Simulation summary

[DFT-PBEsol] Sn3TiS6Se2 (C2), -1.6% biaxial strain parallel to (100): average volume per atom = 22.7 A^3/atom